## alpha-Al2O3 (R-3c), Hf on Al's site next to Hf on Al's site, charge +1, spin 1/2, about D3 symmetry
PBEsol on HSE06 geometries results
total aluminum spin population: 0.03 electrons
total hafnium spin population: 0.65 electrons
total oxygen spin population: 0.33 electrons